DFT results

PBEsol gives monoclinic NbMoTe3 in P21/m, #11 a theoretical bandgap energy of 0.00 eV.